{"formula": "cubic Co7PdSi16 (110)", "sg": "Fm-3m", "case": "non-spin-polarized", "xc": "DFT-r2SCAN", "surface formation energy [J/m2]": 1.80}
{"formula": "trigonal Ti10GeSb6 (21-30)", "sg": "P-31m", "xc": "DFT-r2SCAN", "surface formation energy [J/m2]": 1.24}
{"formula": "rhombohedral Ca2Al7 (01-12)", "sg": "R-3m", "xc": "DFT (LDA)", "surface formation energy [J/m2]": 0.99}
{"formula": "orthorhombic Pd6Ag5Sb (100)", "sg": "Immm", "xc": "DFT-r2SCAN", "surface formation energy [J/m2]": 1.20}
{"formula": "rhombohedral CrTa11N12 (10-10)", "sg": "R32", "xc": "DFT-PBEsol", "surface formation energy [J/m2]": 3.07}
{"formula": "cubic InAl3P4 (110)", "sg": "P-43m", "xc": "DFT-r2SCAN", "surface formation energy [J/m2]": 0.95}
{"formula": "Pd4Se", "sg": "P-421c", "case": "(111) surface", "xc": "DFT-r2SCAN", "surface formation energy [J/m2]": 1.21}
{"formula": "orthorhombic Zn2InPN4 (010)", "sg": "Pmn2_1", "xc": "DFT-r2SCAN", "surface formation energy [J/m2]": 1.21}
{"formula": "ZrAl3-type Pd3Tl (116)", "xc": "DFT-r2SCAN", "surface formation energy [J/m2]": 1.27}
{"formula": "W5Si3", "sg": "I4/mcm", "case": "(100) surface", "xc": "r²SCAN+rVV10", "surface formation energy [J/m2]": 2.83}
{"formula": "orthorhombic Y2CoSn6 (130)", "sg": "Cmmm", "case": "non-spin-polarized", "xc": "DFT-r2SCAN", "surface formation energy [J/m2]": 0.87}
{"formula": "hexagonal Cu6ZnGe (20-21)", "sg": "P-6m2", "xc": "DFT-r2SCAN", "surface formation energy [J/m2]": 1.34}
{"formula": "hexagonal ZnTi4N3 (0001)", "sg": "P6_3/mmc", "xc": "DFT-r2SCAN", "surface formation energy [J/m2]": 1.91}
{"formula": "Cu5Al", "sg": "P-62m", "case": "(0001) surface", "xc": "DFT-r2SCAN", "surface formation energy [J/m2]": 1.52}
{"formula": "orthorhombic Li2SnTeO6 (102)", "sg": "Pnn2", "xc": "DFT-r2SCAN", "remark": "may be polar", "surface formation energy [J/m2]": 1.38}
{"formula": "tetragonal BiGa2Se4 (100)", "sg": "P4/nnc", "xc": "DFT-r2SCAN", "surface formation energy [J/m2]": 0.24}
{"formula": "Mn3Ir", "sg": "P63/mmc", "case": "(20-21) surface", "xc": "DFT-r2SCAN", "surface formation energy [J/m2]": 1.90}
{"formula": "tetragonal Nd2MgNi2 (100)", "sg": "P4/mbm", "case": "non-spin-polarized", "xc": "DFT-r2SCAN", "surface formation energy [J/m2]": 1.15}
{"formula": "orthorhombic Mn2Fe3Ga3 (112)", "sg": "Pmmm", "xc": "DFT-r2SCAN", "surface formation energy [J/m2]": 1.50}
{"formula": "B2 YAu (211)", "sg": "Pm-3m", "xc": "DFT-r2SCAN", "surface formation energy [J/m2]": 1.11}
{"formula": "orthorhombic Bi16Mg7ScO48 (010)", "sg": "Fmmm", "xc": "DFT-r2SCAN", "surface formation energy [J/m2]": 1.00}
{"formula": "monoclinic Ho2HgO4 (111)", "sg": "C2/m", "xc": "DFT-r2SCAN", "surface formation energy [J/m2]": 0.83}
{"formula": "hexagonal AuTi5N4 (10-13)", "sg": "P6_3/mmc", "xc": "DFT-r2SCAN", "surface formation energy [J/m2]": 2.09}
{"formula": "monoclinic Fe5Pd7 (001)", "sg": "C2/m", "xc": "DFT-r2SCAN", "surface formation energy [J/m2]": 1.53}
{"formula": "cubic VMnCoGa (331)", "sg": "F-43m", "xc": "DFT-r2SCAN", "surface formation energy [J/m2]": 1.99}
{"formula": "hexagonal Mn3Pt (10-11)", "sg": "P6_3/mmc", "xc": "DFT-r2SCAN", "surface formation energy [J/m2]": 1.76}
{"formula": "tetragonal SrCu2As2 (105)", "sg": "I4/mmm", "xc": "DFT-r2SCAN", "surface formation energy [J/m2]": 0.56}
{"formula": "La4NiO8", "sg": "Cmmm", "case": "(111) surface, no spin", "xc": "r²SCAN+U+rVV10", "surface formation energy [J/m2]": 1.26}
{"formula": "tetragonal Co14Au (101)", "sg": "P4_2/mnm", "xc": "DFT-r2SCAN", "surface formation energy [J/m2]": 1.95}
{"formula": "monoclinic Pt5B2 (310)", "sg": "C2/c", "xc": "r²SCAN+rVV10", "surface formation energy [J/m2]": 1.93}
{"formula": "monoclinic RbRuS2 (110)", "sg": "C2/c", "xc": "DFT-r2SCAN", "surface formation energy [J/m2]": 0.20}
{"formula": "LiCuIn2Te4", "sg": "I-4", "case": "(100) surface", "xc": "r²SCAN+rVV10", "surface formation energy [J/m2]": 0.70}